{"formula": "CoLa2S", "sg": "Cmcm, #63", "xc": "r2SCAN+rVV10", "occupation n_5d per La atom": 2.2, "centroid of the occupied La 5d PDOS (E_F = 0) [eV]": -2.26, "occupation n_4f per La atom": 0.2, "centroid of the occupied La 4f PDOS (E_F = 0) [eV]": -1.98, "occupation n_3d per Co atom": 7.8, "centroid of the occupied Co 3d PDOS (E_F = 0) [eV]": -1.98}
{"formula": "Ca2MnRh3As4", "sg": "P-4m2", "xc": "r2SCAN", "occupation n_4p per As atom": 3.8, "centroid of the occupied As 4p PDOS (E_F = 0) [eV]": -3.98}
{"formula": "Ag7NbS6", "sg": "Pc", "xc": "r2SCAN", "occupation n_4d per Ag atom": 9.8, "centre of gravity of the occupied Ag 4d states with respect to the top of the valence band [eV]": -3.49, "occupation n_4d per Nb atom": 4.0, "occupation n_3p per S atom": 4.7, "centre of gravity of the occupied S 3p states with respect to the top of the valence band [eV]": -2.84}
{"formula": "MgZn10In", "sg": "Pmmm", "xc": "r2SCAN", "occupation n_3d per Zn atom": 10, "centroid of the occupied Zn 3d PDOS (E_F = 0) [eV]": -8.08, "occupation n_5s per In atom": 1.8, "centroid of the occupied In 5s PDOS (E_F = 0) [eV]": -5.15, "occupation n_5p per In atom": 2.9, "centroid of the occupied In 5p PDOS (E_F = 0) [eV]": -3.63}
{"formula": "LaYNi", "sg": "P21/m", "xc": "r2SCAN", "occupation n_5d per La atom": 2.6, "centroid of the occupied La 5d PDOS (E_F = 0) [eV]": -1.54, "occupation n_4f per La atom": 0.2, "centroid of the occupied La 4f PDOS (E_F = 0) [eV]": -1.39, "occupation n_4d per Y atom": 1.9, "centroid of the occupied Y 4d PDOS (E_F = 0) [eV]": -1.47}
{"formula": "RhCo2Fe8", "sg": "C2/m, #12", "xc": "r2SCAN", "occupation n_3d per Fe atom": 6.7, "centroid of the occupied Fe 3d PDOS (E_F = 0) [eV]": -2.66, "occupation n_3d per Co atom": 7.7, "centroid of the occupied Co 3d PDOS (E_F = 0) [eV]": -2.80, "occupation n_4d per Rh atom": 8.4, "centroid of the occupied Rh 4d PDOS (E_F = 0) [eV]": -3.15}
{"formula": "Al2GaPtBa", "sg": "I4mm, #107", "xc": "r2SCAN", "occupation n_5p per Ba atom": 5.9, "centroid of the occupied Ba 5p PDOS (E_F = 0) [eV]": -13.10, "occupation n_5d per Pt atom": 9.1, "centroid of the occupied Pt 5d PDOS (E_F = 0) [eV]": -3.54, "occupation n_4s per Ga atom": 1.3, "centroid of the occupied Ga 4s PDOS (E_F = 0) [eV]": -5.98}
{"formula": "Ru2Ga2Cu3CaO12", "sg": "Pn-3, #201", "xc": "r2SCAN+U", "occupation n_3d per Cu atom": 9.2, "centre of gravity of the occupied Cu 3d states with respect to the top of the valence band [eV]": -3.81, "occupation n_4s per Ga atom": 0.5, "centre of gravity of the occupied Ga 4s states with respect to the top of the valence band [eV]": -7.23, "occupation n_4p per Ga atom": 0.7, "centre of gravity of the occupied Ga 4p states with respect to the top of the valence band [eV]": -5.28}
{"formula": "Np2CeSr3N6", "sg": "C2/m, #12", "xc": "r2SCAN", "occupation n_5f per Np atom": 3.8, "centre of gravity of the occupied Np 5f states with respect to the top of the valence band [eV]": -0.86, "occupation n_2p per N atom": 4.2, "centre of gravity of the occupied N 2p states with respect to the top of the valence band [eV]": -2.38}
{"formula": "SrYGe3", "sg": "Cmcm", "xc": "r2SCAN", "occupation n_4d per Y atom": 2.1, "centroid of the occupied Y 4d PDOS (E_F = 0) [eV]": -2.45, "occupation n_4s per Ge atom": 1.5, "centroid of the occupied Ge 4s PDOS (E_F = 0) [eV]": -8.77, "occupation n_4p per Ge atom": 3.1, "centroid of the occupied Ge 4p PDOS (E_F = 0) [eV]": -2.98}
{"formula": "Cu2TaHfSi4", "sg": "P4mm, #99", "xc": "r2SCAN", "occupation n_5d per Hf atom": 3.5, "centroid of the occupied Hf 5d PDOS (E_F = 0) [eV]": -2.83, "occupation n_5d per Ta atom": 4.4, "centroid of the occupied Ta 5d PDOS (E_F = 0) [eV]": -3.07, "occupation n_3d per Cu atom": 9.7, "centroid of the occupied Cu 3d PDOS (E_F = 0) [eV]": -3.96}
{"formula": "Pt3Ag2", "sg": "R-3m", "xc": "r2SCAN", "occupation n_5d per Pt atom": 9.0, "centroid of the occupied Pt 5d PDOS (E_F = 0) [eV]": -2.88, "occupation n_4d per Ag atom": 9.8, "centroid of the occupied Ag 4d PDOS (E_F = 0) [eV]": -4.42}
{"formula": "In3ZnCa4", "sg": "P4/mmm, #123", "xc": "r2SCAN", "occupation n_3d per Zn atom": 10, "centroid of the occupied Zn 3d PDOS (E_F = 0) [eV]": -7.15, "occupation n_5s per In atom": 1.6, "centroid of the occupied In 5s PDOS (E_F = 0) [eV]": -5.24, "occupation n_5p per In atom": 2.8, "centroid of the occupied In 5p PDOS (E_F = 0) [eV]": -1.53}
{"formula": "La4C2Se", "sg": "R-3m, #166", "xc": "r2SCAN+rVV10", "occupation n_5d per La atom": 2.0, "occupation n_4f per La atom": 0.2, "centroid of the occupied La 4f PDOS (E_F = 0) [eV]": -1.84, "occupation n_2p per C atom": 3.2, "centroid of the occupied C 2p PDOS (E_F = 0) [eV]": -1.57, "occupation n_4p per Se atom": 4.5}
{"formula": "GaAu6Cu", "sg": "I4/mmm, #139", "xc": "r2SCAN", "occupation n_3d per Cu atom": 9.8, "centroid of the occupied Cu 3d PDOS (E_F = 0) [eV]": -2.71, "occupation n_5d per Au atom": 9.7, "centroid of the occupied Au 5d PDOS (E_F = 0) [eV]": -4.61, "occupation n_4s per Ga atom": 1.4, "centroid of the occupied Ga 4s PDOS (E_F = 0) [eV]": -7.29}
{"formula": "TiZrN2", "sg": "P4/mmm, #123", "xc": "r2SCAN", "occupation n_4d per Zr atom": 2.4, "centroid of the occupied Zr 4d PDOS (E_F = 0) [eV]": -4.70, "occupation n_3d per Ti atom": 2.5, "centroid of the occupied Ti 3d PDOS (E_F = 0) [eV]": -3.41, "occupation n_2p per N atom": 4.2, "centroid of the occupied N 2p PDOS (E_F = 0) [eV]": -5.28}
{"formula": "PdRuY2", "sg": "P4/mmm, #123", "xc": "r2SCAN", "occupation n_4d per Y atom": 2.0, "centroid of the occupied Y 4d PDOS (E_F = 0) [eV]": -2.24, "occupation n_4d per Ru atom": 7.5, "centroid of the occupied Ru 4d PDOS (E_F = 0) [eV]": -1.80, "occupation n_4d per Pd atom": 9.3, "centroid of the occupied Pd 4d PDOS (E_F = 0) [eV]": -3.36}
{"formula": "Al2Nb3HfC2", "sg": "P3m1, #156", "xc": "r2SCAN", "occupation n_5d per Hf atom": 3.0, "centroid of the occupied Hf 5d PDOS (E_F = 0) [eV]": -3.02, "occupation n_4d per Nb atom": 4.1, "centroid of the occupied Nb 4d PDOS (E_F = 0) [eV]": -3.08, "occupation n_3p per Al atom": 2.2, "centroid of the occupied Al 3p PDOS (E_F = 0) [eV]": -2.85}
{"formula": "ScBi2K3Se6", "sg": "C2/m, #12", "xc": "r2SCAN+rVV10", "occupation n_3p per K atom": 6.0, "centre of gravity of the occupied K 3p states with respect to the top of the valence band [eV]": -13.44, "occupation n_6s per Bi atom": 2.0, "centre of gravity of the occupied Bi 6s states with respect to the top of the valence band [eV]": -9.85, "occupation n_6p per Bi atom": 2.2, "occupation n_3d per Sc atom": 1.5}
{"formula": "PtCoSr2O6", "sg": "P21/c, #14", "xc": "r2SCAN+U", "occupation n_3d per Co atom": 6.8, "centroid of the occupied Co 3d PDOS (E_F = 0) [eV]": -5.16, "occupation n_5d per Pt atom": 7.3, "centroid of the occupied Pt 5d PDOS (E_F = 0) [eV]": -4.69, "occupation n_2p per O atom": 5.1, "centroid of the occupied O 2p PDOS (E_F = 0) [eV]": -2.88}
{"formula": "AuPd4Se8", "sg": "F-43m, #216", "xc": "r2SCAN", "occupation n_5d per Au atom": 9.5, "centroid of the occupied Au 5d PDOS (E_F = 0) [eV]": -4.32, "occupation n_4d per Pd atom": 8.7, "centroid of the occupied Pd 4d PDOS (E_F = 0) [eV]": -4.21, "occupation n_4p per Se atom": 4.3, "centroid of the occupied Se 4p PDOS (E_F = 0) [eV]": -3.64}
{"formula": "Sn4PtPd3Ca2", "sg": "P-4m2, #115", "xc": "r2SCAN", "occupation n_5p per Sn atom": 3.0, "centroid of the occupied Sn 5p PDOS (E_F = 0) [eV]": -3.08}
{"formula": "Bi2InAu2", "sg": "P63/mmc, #194", "xc": "r2SCAN+rVV10", "occupation n_6s per Bi atom": 1.9, "centroid of the occupied Bi 6s PDOS (E_F = 0) [eV]": -10.95, "occupation n_6p per Bi atom": 3.1, "centroid of the occupied Bi 6p PDOS (E_F = 0) [eV]": -3.32}
{"formula": "SnHgTlBr5", "sg": "C2/c, #15", "xc": "r2SCAN+rVV10", "occupation n_6s per Tl atom": 2.0, "centre of gravity of the occupied Tl 6s states with respect to the top of the valence band [eV]": -4.16, "occupation n_6p per Tl atom": 0.8, "occupation n_5d per Hg atom": 10, "centre of gravity of the occupied Hg 5d states with respect to the top of the valence band [eV]": -6.58, "occupation n_5s per Sn atom": 2.0}